Computed values

r2SCAN gives FeOSe (space group No. 14) (at 300 K) a lattice thermal conductivity along the a axis within a single 100 nm grain of 1.5 W m⁻¹ K⁻¹, a grain-interior phonon thermal conductivity parallel to b at 100 nm grain size of 1.8 W m⁻¹ K⁻¹ and an intragranular κ_lat along the c axis (grain size 100 nm) of 2.0 W m⁻¹ K⁻¹.